When Os1 Ru1 Zr8 (#2) is calculated with DFT (r2SCAN), the transverse elastic wave velocity in the polycrystal is 2.496 km/s and the elastic Debye temperature θ_D is 302.2 K. When Bi1 C1 Hf2 (#194) is calculated with hybrid DFT (HSE06) (remark: doubtful: it includes the strain energy of another functional's geometry), the formation energy per atom is -0.69 eV per atom. We ran r2SCAN-L on the point defect W_Nb in C2 N2 Nb1 Zr3 (#166) (1 in every 4 substituted) and found that its mean density of states in a window of roughly ±0.4 eV centred on E_F is 0.314 states/eV per atom. We ran DFT (PBEsol) on the point defect Cu_Rh in As1 Rh1 Zr1 (#62) (doped with 25% copper) and found that its mean density of states in a window of roughly ±0.4 eV centred on E_F is 0.457 states/eV per atom. We ran HISS on an Ag2 Au1 F6 Ga1(010) slab (#12) (d_slab = 4.3 Å) and found that its calculated direct gap E_g,dir is 4.232 eV. We ran MS-PBEl on Sn substituting for P (site 3 of 3) in In7NP6 (Cm) (1 in 12) (remark: doubtful: it includes the strain energy of another functional's geometry) and found that its substitutional energy is 1.60 eV. When the point defect Zn_Li in Fe1 Li1 O6 Ti2 (#146) (1 in every 4 substituted) is calculated with r2SCAN+rVV10 (remark: not the ground state), the net spin magnetisation per cell is 19 μ_B and the maximum atom-resolved spin moment is 3.995 μ_B. We ran hybrid DFT (HSE06) on the point defect As_Te (site 1 of 3) in Cd4 Hg4 S5 Te3 (#6) (1 in every 6 substituted) (remark: doubtful) and found that its net spin magnetisation per cell is 0.000 μ_B and its maximum atom-resolved spin moment is 0.001 μ_B. When a Co1 Ni3 Pd1(010) slab (#8) (d_slab = 3.8 Å) is calculated with hybrid DFT (HSE06) (remark: doubtful: it includes the strain energy of another functional's geometry), the surface energy is 1.61 J m-2. We ran DFT (PBEsol) on Fe substituting for Pd (site 2 of 2) in PtPd3Te8 (P-3m1) (1 in 9) and found that its mean density of states in a window of roughly ±0.4 eV centred on E_F is 0.480 states/eV per atom. When Au2 Bi3 (#194) is calculated with DFT (PBEsol), the G_Hill is 8.05 GPa, the isotropic Young's modulus in the Voigt–Reuss–Hill (VRH) scheme is 23.37 GPa, the single-crystal elastic constant C11 is 91.73 GPa, the single-crystal elastic constant C12 is 82.39 GPa, the single-crystal elastic constant C13 is 67.82 GPa and the single-crystal elastic constant C33 is 106.1 GPa. We ran r2SCAN+SOC on a Ru1 V8(110) slab (#139) (d_slab = 12.6 Å) and found that its mean density of states in a window of roughly ±0.2 eV centred on E_F is 1.219 states/eV per atom.